Computed values

1. H interstitial in amorphous In-Ga-Zn-O (In:Ga:Zn = 2:1:2), Fermi level at the conduction band edge, relative to ½H2: r²SCAN (remark: a learned potential made the glass; the activation energy is too high, to judge by measurements) standard deviation over samples of the lowest formation energy plus long-range migration barrier (charge +1) 0.10 eV